First-principles data

Formula, Space group, Functional, Formation energy [eV per atom]
Fe2Pt3PdNi2, Pmm2, PBEsol, -0.14